Formula	Symmetry	Case	Functional	Remark	Result
AgCuN2	C2/m	-	GGA-PBEsol	without LO-TO splitting	highest zone-center phonon frequency 574 cm⁻¹
ordered Cs0.75Rb1.25Se	#6	-	SCAN	doubtful: it includes the strain energy of another functional's geometry	formation energy -1.23 eV per atom
ordered CdS0.25Se0.75	#6	+1.6% biaxial strain in the (001) plane, other dimensions held	r²SCAN	-	energy relative to the unstrained cell 5.158 meV/atom; mean in-plane stress, positive in tension 1.781 GPa
PtAu5	#65	-3.6% biaxial strain in the (100) plane	r²SCAN	-	calculated band gap 0.00 eV